First-principles data

rhombohedral BiIn₂GaO₆ in R3
functional: r2SCAN
electron band mass: 0.51 m0

rhombohedral ordered In₀.₅GaAl₀.₅O₃ in R3, uniaxial [11̄00] strain of +3%
functional: PBEsol
electron band mass: 0.24 m0

PbSnS₂, freestanding sheet, ε_biax = +0.75% in plane
functional: PBE
remark: doubtful
electron band mass: 0.22 m0

GeSe, sheet
functional: rev-vdW-DF2
remark: doubtful
electron band mass: 0.20 m0

monoclinic AgMg₂InSe₄ in Cm
functional: PBE
remark: doubtful: the gap is so narrow that the bands may be inverted
electron band mass: 0.09 m0

monoclinic ordered Sn₀.₂₅Ge₀.₂₅Si₀.₅O₂ in Pm, +0.75% (001) biaxial strain
functional: r2SCAN+D3(BJ)-ATM
electron band mass: 0.35 m0

anhydrite (calcium sulfate), +0.5% (100) biaxial strain
functional: optB88-vdW
electron band mass: 0.52 m0

monoclinic ordered Ge₁.₅Si₁.₅N₄ in Pm, uniaxial [001] strain of -0.5%
functional: rev-vdW-DF2
electron band mass: 0.37 m0

trigonal ordered Ga₀.₅Al₀.₅Sb in P3m1, uniaxial [112̄0] strain of -1.5%
functional: PBEsol
remark: doubtful: the gap is so narrow that the bands may be inverted
electron band mass: 0.04 m0

monoclinic hafnium oxide, +1.5% (001) biaxial strain
functional: PBEsol
electron band mass: 1.32 m0

monoclinic ordered Ba₀.₅Sr₀.₅TiO₃ in Pm, +2.4% biaxial strain in (100), no Poisson relaxation
functional: PBEsol
electron band mass: 0.69 m0

orthorhombic ordered GeS₀.₅Se₀.₅ in Pmn2₁, +3% biaxial strain in (010), no Poisson relaxation
functional: rev-vdW-DF2
electron band mass: 0.27 m0

orthorhombic ordered PbZr₀.₅Ti₀.₅O₃ in Amm2, -2.25% biaxial strain in (001), no Poisson relaxation
functional: PBE+U
electron band mass: 0.32 m0

sarcopside-type Ni₃P₂O₈ in P2₁/c
functional: mBJ
electron band mass: 3.48 m0

monoclinic Ta₂NbVO₁₀ in Pm, +2% biaxial strain in (100), no Poisson relaxation
functional: PBE
remark: doubtful
electron band mass: 3.36 m0

hexagonal B₂NP in P6̄m2
functional: r2SCAN+D3(BJ)
electron band mass: 0.12 m0

TiO2 in Fm-3m, on the lattice of ZrO2
functional: SCAN
electron band mass: 1.06 m0
experiment: unstrained TiO2 (anatase, I41/amd): electron mass = 1 m_e (approximate)

tetragonal BaPbSr₂Hf₄O₁₂ in I4/mmm, -0.5% (001) biaxial strain
functional: PBEsol
electron band mass: 0.73 m0

rhombohedral PbB₂GeO₆ in R3̄
functional: r2SCAN
electron band mass: 0.57 m0

PbSi7C8 in Pm
functional: TPSS
electron band mass: 0.27 m0

LiHTaNbO6 in R3
functional: revTPSS
remark: doubtful
electron band mass: 1.94 m0

orthorhombic Na₄SeSO₈ in F222
functional: r2SCAN+D3(BJ)
electron band mass: 0.64 m0

monoclinic Sc₃In₂AlN₆ in C2/m, -1.5% (001) biaxial strain
functional: PBE
electron band mass: 0.57 m0

MgZnSi2O6 in R3, -3.6% uniaxial strain along [11-20]
functional: PBE+D3(BJ)
electron band mass: 0.40 m0

hexagonal ordered W₀.₅Mo₀.₅Se₂ in P6̄m2
functional: PBE+rVV10L
electron band mass: 0.54 m0

LiGaO2 in P4/mmm, +1.6% uniaxial strain along [001], other dimensions held
functional: LAK
electron band mass: 0.20 m0

cubic cesium hexafluoromanganate(IV) (Cs₂MnF₆) in Fm3̄m
functional: PBEsol
remark: doubtful
electron band mass: 8.33 m0

Na2BiVO6 in R3, on the lattice of Na2BiNbO6
functional: PBEsol
remark: doubtful
electron band mass: 0.98 m0

rhombohedral ordered CdSn₀.₅Ge₀.₅O₃ in R3, +1.6% (0001) biaxial strain
functional: PBE
electron band mass: 0.15 m0

Rb3Ge3Br2ClI6 in Cm, +0.75% biaxial strain in the (001) plane
functional: PBE
electron band mass: 0.07 m0

MgSnO2 in P21/m, +1% uniaxial strain along [010], other dimensions held
functional: LAK
electron band mass: 0.69 m0

rhombohedral scandium aluminate (ScAlO₃) in R32, uniaxial [0001] strain of +1.2%
functional: optB88-vdW
electron band mass: 1.82 m0